At the r2SCAN+rVV10 level, monoclinic Sr3GaSb3 (P2_1/c, #14) shows a m*_DOS (electrons) of 1.2 mₑ, a N_c at 300 K of 3.1e+19 per cm³, a ΔE to next CB of 0.00 eV, an effective mass of holes of 0.42 mₑ, a hole density-of-states effective mass of 0.43 mₑ and an effective valence band density of states (300 K) of 7e+18 per cm³. At the r²SCAN level, monoclinic CaMgSi2O6 (C2/c, #15) shows a m*_DOS (electrons) of 0.49 mₑ, a N_c at 300 K of 8.5e+18 per cm³, a ΔE to next CB of 2.31 eV, an effective mass of holes of 6.7 mₑ, a hole density-of-states effective mass of 9.2 mₑ and an effective valence band density of states (300 K) of 7e+20 per cm³. According to r²SCAN, GdBe3As3 (R-3) has a m*_DOS (electrons) of 1.7 mₑ, a N_c at 300 K of 5.7e+19 per cm³, an E(next same-spin CB) − E(lowest CB) of 0.27 eV, an effective mass of holes of 0.35 mₑ, a hole density-of-states effective mass of 0.63 mₑ and an effective valence band density of states (300 K) of 1.2e+19 per cm³. At the r2SCAN+rVV10 level, triclinic C24H22Cl2N4O6 (P-1, #2) shows a m*_DOS (electrons) of 15 mₑ, a N_c at 300 K of 1.5e+21 per cm³, a ΔE to next CB of 1.02 eV, an effective mass of holes of 9.1 mₑ, a hole density-of-states effective mass of 8.8 mₑ and an effective valence band density of states (300 K) of 6.6e+20 per cm³. According to r2SCAN+rVV10, triclinic C16H13NO3S (P-1, #2) has a m*_DOS (electrons) of 11 mₑ, a N_c at 300 K of 9.5e+20 per cm³, a ΔE to next CB of 0.00 eV, an effective mass of holes of 4.4 mₑ, a hole density-of-states effective mass of 3.8 mₑ and an effective valence band density of states (300 K) of 1.9e+20 per cm³. According to r2SCAN+rVV10, monoclinic AlSeBr7 (Pc, #7) has a m*_DOS (electrons) of 6.3 mₑ, a N_c at 300 K of 4e+20 per cm³, a ΔE to next CB of 0.00 eV, an effective mass of holes of 5.7 mₑ, a hole density-of-states effective mass of 9.2 mₑ and an effective valence band density of states (300 K) of 7e+20 per cm³. At the r2SCAN+rVV10 level, r-BN (R3m, #160) shows a m*_DOS (electrons) of 1.6 mₑ, a N_c at 300 K of 5.1e+19 per cm³, an effective mass of holes of 0.94 mₑ, a hole density-of-states effective mass of 6.1 mₑ and an effective valence band density of states (300 K) of 3.8e+20 per cm³. According to r²SCAN, Tl2ZnPdF6 (P4/mmm) has a m*_DOS (electrons) of 17 mₑ, a N_c at 300 K of 1.8e+21 per cm³, an E(next same-spin CB) − E(lowest CB) of 0.08 eV, an effective mass of holes of 0.79 mₑ, a hole density-of-states effective mass of 3.0 mₑ and an effective valence band density of states (300 K) of 1.3e+20 per cm³. At the r²SCAN level, monoclinic KTeO2Br (P2_1/m, #11) shows a m*_DOS (electrons) of 5.7 mₑ, a N_c at 300 K of 3.5e+20 per cm³, a ΔE to next CB of 0.59 eV, an effective mass of holes of 2.2 mₑ, a hole density-of-states effective mass of 5.3 mₑ and an effective valence band density of states (300 K) of 3.1e+20 per cm³. At the r2SCAN+rVV10 level, monoclinic KAgBeCl4 (P2_1/m, #11) shows a m*_DOS (electrons) of 0.49 mₑ, a N_c at 300 K of 8.6e+18 per cm³, a ΔE to next CB of 0.79 eV, an effective mass of holes of 15 mₑ, a hole density-of-states effective mass of 20 mₑ and an effective valence band density of states (300 K) of 2.2e+21 per cm³. At the r²SCAN level, triclinic K2Bi2O5 (P1, #1) shows a m*_DOS (electrons) of 2.1 mₑ, a N_c at 300 K of 7.5e+19 per cm³, a ΔE to next CB of 1.94 eV, an effective mass of holes of 8.8 mₑ, a hole density-of-states effective mass of 11 mₑ and an effective valence band density of states (300 K) of 9.5e+20 per cm³. At the r²SCAN level, triclinic CuMg2IrO6 (P1, #1) shows a m*_DOS (electrons) of 6.2 mₑ, a N_c at 300 K of 3.9e+20 per cm³, an E(next same-spin CB) − E(lowest CB) of 0.10 eV, an effective mass of holes of 3.9 mₑ, a hole density-of-states effective mass of 5.1 mₑ and an effective valence band density of states (300 K) of 2.9e+20 per cm³. At the r2SCAN+rVV10 level, chlorothiazide form I (C7H6O4N3S2Cl) shows a m*_DOS (electrons) of 7.9 mₑ, a N_c at 300 K of 5.6e+20 per cm³, a ΔE to next CB of 0.22 eV, an effective mass of holes of 9.7 mₑ, a hole density-of-states effective mass of 13 mₑ and an effective valence band density of states (300 K) of 1.1e+21 per cm³. According to r2SCAN+rVV10, monoclinic Rb3Ce2NdSe6 (C2/m, #12) has a m*_DOS (electrons) of 5.4 mₑ, a N_c at 300 K of 3.1e+20 per cm³, an E(next same-spin CB) − E(lowest CB) of 0.01 eV, a hole density-of-states effective mass of 31 mₑ, an effective valence band density of states (300 K) of 4.3e+21 per cm³ and an energy offset ΔE to the next same-spin valence band of 1.50 eV. At the r²SCAN level, cubic Cs2SrHgF6 (Fm-3m, #225) shows a m*_DOS (electrons) of 0.69 mₑ, a N_c at 300 K of 1.4e+19 per cm³, a ΔE to next CB of 3.38 eV, an effective mass of holes of 1.9 mₑ, a hole density-of-states effective mass of 14 mₑ and an effective valence band density of states (300 K) of 1.3e+21 per cm³. At the r²SCAN level, monoclinic Pb(BF4)2 (C2/m, #12) shows a m*_DOS (electrons) of 1.1 mₑ, a N_c at 300 K of 2.9e+19 per cm³, a ΔE to next CB of 1.47 eV, an effective mass of holes of 4.5 mₑ, a hole density-of-states effective mass of 9.4 mₑ and an effective valence band density of states (300 K) of 7.3e+20 per cm³.